GeSb2Te4(0001) on YTaO4(001) by r2SCAN+rVV10 with HSE06 band edges => VBM of GeSb2Te4 relative to YTaO4 3.50 eV